{"formula": "Fe2H2HfTi", "sg": "Amm2, No. 38", "case": "+1.6% (001) biaxial strain", "xc": "PBE", "lattice constant a [Å]": 4.262, "lattice constant b [Å]": 3.034, "lattice constant c [Å]": 9.785, "density [g/cm³]": 8.926, "mean distance to the nearest neighbour [Å]": 1.885, "shortest distance from Hf to its first shell of neighbours [Å]": 2.151}
{"formula": "MoN8Nb7", "sg": "Pmmm, No. 47", "xc": "PBEsol", "lattice constant a [Å]": 3.094, "lattice constant b [Å]": 6.162, "lattice constant c [Å]": 8.741, "density [g/cm³]": 8.553, "mean distance to the nearest neighbour [Å]": 2.176}
{"formula": "fluorite-type NiSi2", "case": "[110] axis strained by -2.25%, remaining dimensions unchanged", "xc": "MACE-MPA-0 (machine-learned potential)", "energy relative to the unstrained cell [meV/atom]": 5.342, "uniaxial stress, positive in tension [GPa]": -5.838}
{"formula": "AgMo", "sg": "R-3m, No. 166", "xc": "r2SCAN", "remark": "doubtful", "mean Fermi velocity [10⁵ m/s]": 6.022}
{"formula": "AlIn5P6", "sg": "Cm, No. 8", "case": "uniaxially strained by -3% along [001]", "xc": "PBEsol", "computed band gap [eV]": 0.82}
{"formula": "Na2Se5Si2", "sg": "Cmcm, No. 63", "case": "-2.25% (100) biaxial strain", "xc": "HSE06@PBE", "computed smallest direct gap [eV]": 3.417}
{"formula": "In2N5Y3", "sg": "R-3m, No. 166", "xc": "PBE", "hole mass (harmonic mean over directions) [m_e]": 0.440}
{"formula": "Ag2HgSn", "sg": "F-43m", "xc": "PBE+D3(BJ)", "density of states within about 0.2 eV of the Fermi level [states/eV per atom]": 0.400, "mean Fermi velocity [10⁵ m/s]": 10.16}
{"formula": "Co2Ni2Si5Zr3", "sg": "Pmm2, No. 25", "xc": "PBE", "volume [Å³/atom]": 15.7}
{"formula": "TiNiSi2", "sg": "P4/mmm", "xc": "SevenNet-l3i5 (machine-learned potential)", "energy of formation [eV/atom]": -0.51}
{"formula": "GeSb2Te4", "case": "2D form", "xc": "HSE06@PBE", "remark": "doubtful", "electron affinity [eV]": 3.90}
{"formula": "AlO3Y", "sg": "R-3c, No. 167", "case": "pressure: 2 GPa", "xc": "GW (G₀W₀@PBEsol)", "computed band gap [eV]": 7.25}
{"formula": "Al3In3N8Sc2", "sg": "Cmm2, No. 35", "xc": "PBEsol", "computed band gap [eV]": 1.50}
{"formula": "MoWTe4", "sg": "P-6m2", "xc": "rev-vdW-DF2", "energy of formation [eV/atom]": -0.15}
{"formula": "N2SnZn", "sg": "R-3m, No. 166", "xc": "LDA", "remark": "doubtful", "hole mass (harmonic mean over directions) [m_e]": 0.620}
{"formula": "AlIn3N6Sc2", "sg": "Amm2, No. 38", "xc": "PET-MAD-S 1.6 (machine-learned potential)", "lowest optical phonon at the zone centre (negative if imaginary) [cm⁻¹]": -223.6}